Calculated properties

With r2SCAN+rVV10, we obtain for Cs$_{3}$Na$_{3}$MgI$_{8}$ (R$\bar{3}$m, rhombohedral) an unsigned quadrupole coupling constant (QCC) of Na of 0.585 MHz, a highest Na NQR frequency of 0.292 MHz, a V$_{zz}$(Mg) of 0.123 ×10²¹ V/m², a η$_{Q}$(Mg) of 0.00, an unsigned quadrupole coupling constant (QCC) of Mg of 0.592 MHz and a highest Mg NQR frequency of 0.178 MHz.
Calculations on Sr$_{3}$Sc$_{2}$Si$_{3}$O$_{12}$ (Ia$\bar{3}$d, cubic) with r²SCAN yield an unsigned quadrupole coupling constant (QCC) of O of 3.90 MHz and a highest O NQR frequency of 1.15 MHz.
With r²SCAN, we obtain for Sr$_{3}$Al$_{2}$Ge$_{2}$ (C2/m, monoclinic) an unsigned quadrupole coupling constant (QCC) of Ge of 59.2 MHz and a highest Ge NQR frequency of 9.85 MHz.
With r2SCAN+rVV10, we obtain for Hg$_{3}$Ga$_{2}$I$_{2}$ (P2/m, monoclinic) an unsigned quadrupole coupling constant (QCC) of I of 462 MHz and a highest I NQR frequency of 138 MHz.
With r²SCAN, we obtain for BaGa$_{2}$TiO$_{6}$ (C2/c, monoclinic) an unsigned quadrupole coupling constant (QCC) of Ga of 33.3 MHz, a highest Ga NQR frequency of 18.8 MHz, a V$_{zz}$(Ti) of 1.70 ×10²¹ V/m², a η$_{Q}$(Ti) of 0.93, an unsigned quadrupole coupling constant (QCC) of Ti of 10.1 MHz and a highest Ti NQR frequency of 1.97 MHz.
With r²SCAN, we obtain for CrCoPt2 (P4/mmm) an unsigned quadrupole coupling constant (QCC) of Co of 20.5 MHz and a highest Co NQR frequency of 4.40 MHz.
Calculations on C$_{14}$H$_{20}$MnN$_{2}$O$_{14}$ (P$\bar{1}$, triclinic) with r2SCAN+U+rVV10 yield an unsigned quadrupole coupling constant (QCC) of Mn of 14.1 MHz and a highest Mn NQR frequency of 3.77 MHz.
With r²SCAN, we obtain for LaNiRh (Imma, orthorhombic) an unsigned quadrupole coupling constant (QCC) of Ni of 12.4 MHz, a highest Ni NQR frequency of 6.89 MHz, a V$_{zz}$(Rh) of -11.6 ×10²¹ V/m² and a η$_{Q}$(Rh) of 0.37.
With r²SCAN, we obtain for SrNb2As2 (I4/mmm) an unsigned quadrupole coupling constant (QCC) of Nb of 55.1 MHz, a highest Nb NQR frequency of 9.19 MHz, a V$_{zz}$(As) of 2.12 ×10²¹ V/m², a η$_{Q}$(As) of 0.00, an unsigned quadrupole coupling constant (QCC) of As of 16.0 MHz and a highest As NQR frequency of 7.98 MHz.
Calculations on LiMn3Al2O6(OH)6 (C2/m) with r2SCAN+U+rVV10 yield an unsigned quadrupole coupling constant (QCC) of Al of 1.55 MHz and a highest Al NQR frequency of 0.463 MHz.
Calculations on Ca$_{2}$Cu$_{4}$Zn$_{3}$Ga (P$\bar{4}$m2, tetragonal) with r²SCAN yield an unsigned quadrupole coupling constant (QCC) of Ga of 9.00 MHz and a highest Ga NQR frequency of 4.50 MHz.
With r²SCAN, we obtain for MgPt$_{2}$Zn (P4/mmm, tetragonal) an unsigned quadrupole coupling constant (QCC) of Zn of 4.84 MHz and a highest Zn NQR frequency of 1.45 MHz.
Calculations on BaNi$_{4}$As$_{2}$ (Cmmm, orthorhombic) with r²SCAN yield an unsigned quadrupole coupling constant (QCC) of As of 1.15 MHz and a highest As NQR frequency of 0.631 MHz.
Calculations on ScPd (Cmcm) with r²SCAN yield an unsigned quadrupole coupling constant (QCC) of Pd of 122 MHz and a highest Pd NQR frequency of 34.6 MHz.
With r²SCAN, we obtain for MgTi$_{2}$O$_{2}$(PO$_{4}$)$_{2}$ (Fdd2, orthorhombic) an unsigned quadrupole coupling constant (QCC) of Ti of 57.8 MHz, a highest Ti NQR frequency of 12.2 MHz, a V$_{zz}$(P) of -3.30 ×10²¹ V/m² and a η$_{Q}$(P) of 0.93.
Calculations on Sr8CoFe7O24 (Pm-3m) with r2SCAN+U yield an unsigned quadrupole coupling constant (QCC) of Co of 196 MHz and a highest Co NQR frequency of 42.1 MHz.